Simulation summary

| Crystal | Space group | Method | Number of electrons in occupied 5p states per I atom | Mean energy of the filled iodine 5p states measured from the valence band edge [eV] |
|---|---|---|---|---|
| C4H16I4N2O2Pb | P21/c | r2SCAN+rVV10 | 5.5 | -1.38 |